First-principles data

diamond cubic Si in Fd-3m, Ga on Si's site next to Te on Si's site, charge 0, spin 1/2, about C3v symmetry, nucleus: Si with 4 Si at 2.36 Å, 4.48 Å from the atom with the most spin, mean of 3 alike, the lower in isotropic coupling's size of 2 such by PBEsol on HSE06 geometries (remark: the cell is far too small for this state; sensitive to the k-mesh; the isotropic part lacks core polarization) → isotropic hyperfine constant a(²⁹Si) -15.5 MHz, ²⁹Si anisotropic hyperfine parameter b (with A∥ = a + 2b) -0.09 MHz
V_O defect in the interface region of a-Al$_{2}$O$_{3}$ on a-SiO$_{2}$, z = 4.7 Å into a-SiO$_{2}$ (z = 0 at interface 1), bonding neighbors: 2 Si by HISS (remark: one site in one model; a metastable level in HSE06; the carrier is trapped on other atoms nearby; its rebonding leaves an atom further out short of a bond; the same calculation in HSE06 missed its lab check) → thermodynamic charge-state transition energy (+1/0) measured from the valence band top of amorphous Al$_{2}$O$_{3}$ 2.00 eV
4H-SiC in No. 186, defect pair of a C antisite on the Si site and interstitial C (C$_{Si}$–C$_{i}$), 4H polytype, charge -1, spin 1/2, on the quasi-cubic site of Si, about Cs symmetry, nucleus: Si with 4 C at 1.88 Å, 2.72 Å from the atom with the most spin, mean of 2 alike by PBEsol on HSE06 geometries → integrated spin magnetization in the atom's Voronoi volume 0.031 electrons
amorphous indium gallium zinc oxide with an atomic ratio of In:Ga:Zn = 4:2:3, O atom (of a hydroxyl; neighbours Zn at 2.10 Å (which has 4 O), In at 2.16 Å (6 O), In at 2.25 Å (6 O); H at 0.989 Å; 0.99 Å from the defect) at interstitial H (charge +1; as a hydroxyl; nearest metals Zn at 2.4 Å, Zn at 2.5 Å, Ga at 2.6 Å, In at 2.7 Å and In at 2.8 Å) by r2SCAN with a full core hole (remark: such values missed their lab check; a learned potential made the glass) → E$_{onset}$(with defect) − E$_{onset}$(without defect) for the same atom's O K-edge absorption 1.69 eV, O K-edge NEXAFS centroid shift referenced to the same atom without the defect 1.19 eV
GaAs, defect pair of an As antisite on the Ga site and H in an interstitial position (As$_{Ga}$–H$_{i}$), total magnetization (μB): 0 for q = +1, 1 for q = 0, metastable minimum for q = +1 by DD-r2SCAN (remark: one charge is never the lowest (negative U); from an extrapolated curve; such barriers missed their lab check, and real ones can be far lower) → classical electron-capture energy barrier from the crossing of the configuration-coordinate curves, initial charge +1 0.73 eV
GaN, defect pair of an As atom occupying a N lattice site and a Li atom occupying a Ga lattice site (As$_{N}$–Li$_{Ga}$), charge +1, spin 1/2, about C1 symmetry, nucleus: Ga with 3 N at 1.91 to 1.94 Å and 1 As at 2.46 Å, 2.46 Å from the atom with the most spin by hybrid DFT (HSE06) (remark: a lower, rearranged state exists; the isotropic part lacks core polarization) → ⁶⁹Ga principal hyperfine coupling constant (smallest in magnitude) 21.2 MHz, ⁶⁹Ga principal hyperfine coupling constant (second largest in magnitude) 21.4 MHz, principal value of A(⁶⁹Ga) with the greatest magnitude 73.5 MHz
unpassivated Al(111) surface, reaction CCTBA → CO* + C11H10Co2O5* (dissociative adsorption), in-plane supercell area 1.10 nm² by r2SCAN+rVV10 (remark: not checked against measurements) → E(product) − E(separated reactants) -0.26 eV, reaction energy for the lowest-energy site found, from separated reactants to product -0.53 eV
dissociation of SiF$_{2}$I* into SiFI* and F* on the Si-terminated HfSi(210) surface (lattice parameters b < c < a) by optB88-vdW//rev-vdW-DF2 (remark: not checked against measurements) → reaction energy with each species adsorbed separately 0.04 eV
amorphous indium gallium zinc oxide with an atomic ratio of In:Ga:Zn = 1:3:6, O atom (bonded to 2 Ga and 2 Zn; 3.44 Å from the defect) at an O vacancy (charge 0; the missing O was bonded to 1 Ga and 3 Zn; nearest metals Ga at 1.6 Å, Zn at 1.7 Å, Zn at 1.8 Å, Zn at 2.7 Å and Zn at 3.0 Å) by DFT (r2SCAN) (remark: not checked against measurements; a learned potential made the glass; with the core hole its sign may differ) → initial-state ΔBE(O 1s) vs. the O mean in the defect-free film 0.62 eV, initial-state ΔBE(O 1s) vs. the same atom without the defect -0.10 eV
solid Y(C11H21Si2)3 (C11H21Si2 has SMILES C[Si](C)(C)c1cc[c-]([Si](C)(C)C)c1), 4 formula units per primitive cell of the P21/c molecular crystal by PBE0-D4//rev-vdW-DF2 (remark: the same calculation in rev-vdW-DF2 missed its lab check on differences between like compounds) → static energy of sublimation ΔE$_{sub}$, phonons and molecular vibrations excluded 153.4 kJ/mol, heat of sublimation at 298 K (approximated as static energy − 2RT) 148.4 kJ/mol, van der Waals (D4) contribution to the static-lattice sublimation energy 192.1 kJ/mol
Ge(100)-(2×1) with every dimer capped by one OH and one H, the OH groups aligned on one side of the row, N atom (in C8H24N4Ta; bonded to 2 C and Ta; one of 4 alike) of the adsorbed product of the step O-H* + Ta(NMe2)5 → O-Ta(NMe2)4* + HNMe2, 0.78 nm⁻² coverage by r2SCAN+rVV10 (remark: the product may have lower forms) → shortest N–C bond length 1.45 angstrom, longest N–C bond 1.46 angstrom, d_N-Ta 1.98 angstrom, vertical position with respect to the top non-H surface atom prior to adsorption 2.1 angstrom
Se-substituted GaSb (F-43m, 3.12% Se occupancy on the Sb site, 5.5×10²⁰ cm⁻³), neutral dopants in a periodic supercell, lattice constants fixed at the undoped r2SCAN+rVV10 values, without SOC by LAK on r2SCAN geometries (remark: not checked against measurements) → unfolded spectral weight at the Fermi level 57 %, Se contribution to the band at the Fermi level 6.0 %, host band weight on the substitution site before doping (at the Fermi surface) 1.6 %
V_O–H complex near the a-Al$_{2}$O$_{3}$/β-Ga$_{2}$O$_{3}$($\bar{2}$01) interface, within non-crystalline Al$_{2}$O$_{3}$, 0.7 Å from interface no. 2 by hybrid DFT (HSE06) (remark: one site in one model; a lower structure may be missing; the passivant doesn't stay bonded at the defect; its depth differs with its charge; not checked against measurements) → binding energy (positive if bound) relative to interstitial H 4.3 Å into the β-Ga2O3 (Fermi level at the VBM of β-Ga2O3) 1.12 eV
excess Co atom in non-crystalline La$_{2}$O$_{3}$, ensemble mean over amorphous models, lowest-energy site in each by r2SCAN+rVV10 on r2SCAN geometries (remark: not checked against measurements; a learned potential made the glass; charge or spin leaves the guest in some cells) → (0/+1) level relative to the valence band maximum 3.02 eV
an extra Fe atom in amorphous Al2O3, charge +2, mean over cells by DD-PBE0 on r2SCAN geometries (remark: not checked against measurements; a learned potential made the glass; the glass settles at the lowest site, which raises the barrier) → E$_{m}$ for migration 10 Å away from the lowest-energy site 2.91 eV
amorphous In-Ga oxide (In:Ga = 1:5), Ga atom (bonded to 4 O at 1.80 to 1.90 Å), defect-free, quenched sample 8 by r2SCAN with semicore states (remark: such values missed their lab check; a learned potential made the glass) → ⁷¹Ga quadrupolar coupling constant C_Q 19.4 MHz